Computed values

Formula; Symmetry; System; Method; Result
hexagonal LaCo3CuC; P6/mmm; Ge on the C site, on 1 of 6 sublattice sites; DFT (r2SCAN); electronic density of states near the Fermi level (within about 0.4 eV) 0.784 states/eV per atom
orthorhombic Ti3Nb3Al10; Cmmm; Ta on the Nb site (next to 12 Al), on 1 of 6 sublattice sites; HSEsol; electronic density of states near the Fermi level (within about 0.4 eV) 0.349 states/eV per atom
rhombohedral LaPd4ZnAl2; R-3m; -; DFT (PBEsol); electronic density of states near the Fermi level (within about 0.4 eV) 0.464 states/eV per atom
tetragonal PdAu2In; I-4m2; neutral antisite Pd on the In sublattice, periodic cell with 32 atoms; DFT (r2SCAN); electronic density of states near the Fermi level (within about 0.4 eV) 0.335 states/eV per atom
trigonal Fe6SiGe2; P31m; neutral Fe vacancy (4-fold site), periodic cell with 27 atoms; r2SCAN+rVV10; "electronic density of states near the Fermi level (within about 0.4 eV) 0.512 states/eV per atom; spin polarisation of the electronic states near the Fermi level -55.56 %; M_tot per cell 37.77 μB; maximum atom-resolved spin moment 2.681 μB"
Ir3RhAl6; P3m1; -; BLYP; electronic density of states near the Fermi level (within about 0.4 eV) 0.468 states/eV per atom
monoclinic Pt2NiAgCu8; P2/m; neutral C at an interstitial site, periodic cell with 24 atoms; mBEEF; electronic density of states near the Fermi level (within about 0.4 eV) 0.317 states/eV per atom
Ba4As; Pm-3m; -; SCAN+rVV10; electronic density of states near the Fermi level (within about 0.4 eV) 1.044 states/eV per atom
cubic YSc7; Fm-3m; neutral O at an interstitial site, periodic cell with 32 atoms; hybrid DFT (HSE06); electronic density of states near the Fermi level (within about 0.4 eV) 1.312 states/eV per atom
cubic BaPtGe; P2_13; K on the Ba site, dopant: K, 25%; WC; electronic density of states near the Fermi level (within about 0.4 eV) 0.419 states/eV per atom
monoclinic PdPt2Ge4; P2/m; -; DFT (PBEsol); "electronic density of states near the Fermi level (within about 0.4 eV) 0.334 states/eV per atom; energy relative to the composition-weighted average of Pt3Ge4 and Pd3Ge4 in their R-3m forms -0.284 meV/atom"
tetragonal Sc4RuCo; I422; neutral antisite Sc on the Co sublattice, periodic cell with 24 atoms; DFT (r2SCAN); electronic density of states near the Fermi level (within about 0.4 eV) 1.014 states/eV per atom